Computed values

Compound & Space group & Case & Method & Remark & Result \\
\hline
AlCl(AsH3) + Cl channel of gas-phase AlCl2(AsH3) dissociation & - & - & ωB97M-V//ωB97X-D3(BJ) & not checked against measurements & bond dissociation energy at 0 K 3.13 eV \\
SrTiO3 in its perovskite form & - & (111) film at +1% biaxial strain, space group Cc, pseudocubic axes a ≤ b ≤ c, single domain at 0 K and fixed strain & r2SCAN+rVV10 with PBEsol's Born charges and ε∞ & this method missed its lab check; a very soft mode makes the permittivity uncertain normal to the film; functionals disagree over twofold along one direction; functionals disagree on how polar it is; the cell is polar, so this may be a frozen ferroelectric's response; omits the quantum motion that keeps real SrTiO3 non-polar & lowest principal static permittivity 122; middle principal static permittivity 210; highest principal static permittivity 510 \\
Mo ad-cluster of 2 atoms on Ta(110) & - & lowest flat-lying form & r2SCAN+rVV10 & - & shortest Mo-Mo distance within the cluster 2.22 Å; shortest distance to a surface Ta atom 2.56 Å; net Bader charge on the cluster -0.66 e; net Hirshfeld spin moment on the cluster 0.0 μB; adhesion energy against the free cluster frozen in this shape (positive if bound) 7.87 eV \\
hydroxylated bixbyite In2O3(111) slab carrying 3.4 bridge-bonded OH per nm² & - & gain peak (mostly the antisymmetric C-H stretch of CH3 bonded to Si) in the infrared difference spectrum (after less before, reacting groups only, field normal to the surface, 20 cm-1 line width) of the step O-H* + SiMe3(NMe2) → O-SiMe3* + HNMe2, 1.8 nm² cell & r2SCAN+rVV10 & not checked against measurements; noisy force constants; the product may have lower forms & infrared intensity gained (per cell, as that of one line of the same height) 21 km/mol \\
Ru & P63/mmc & free-standing 0.64 nm thick (0001) film, 3 atomic layers, with 7.9 N atoms/nm² adsorbed in an ordered layer on the top face & PBEsol on rescaled r2SCAN geometries & not checked against measurements & adsorption energy per N atom (against ½ N2, negative if bound, without zero-point energy) -0.62 eV \\
Ta substituting for Ti at the 180° domain wall on (100) in tetragonal BaTiO3 & - & with a and b clamped to SrTiO3, charge +1, defect at (0.5, 0.5, 0.5) of the non-polar parent's cell, one defect per 65 Å² of wall & r2SCAN+rVV10 & not checked against measurements; uncorrected for its images' field, which can attract the wall & binding energy to the wall (positive if they attract) 0.006 eV; size of its energy difference between the two domains 0.000 eV \\
gas-phase reaction Ba(acac)2 + H2O → Ba(OH)(acac) + Hacac & - & acac: acetylacetonato & CCSD(T)//PBE0-D3(BJ) & not checked against measurements & reaction enthalpy at 298 K 107.7 kJ/mol \\
wet-etch step in which aqueous OH⁻ cleaves the SiC or SiCO model cluster Si(OH)3-CH2SiH3 at the Si-C bond & - & no further explicit waters, etchant at 1 mol/L, associative path & PBE0-D3(BJ)/SMD//B3LYP-D4 & this method missed its lab check; with so few waters the separated reactants lie too high, so the etchant seems too reactive & Gibbs energy barrier at 25 °C (largest rise from the reactants or any minimum reached first) 86.0 kJ/mol; log10 of the Eyring rate per bond in s⁻¹ (25 °C, 1 mol/L of etchant) -2.3 \\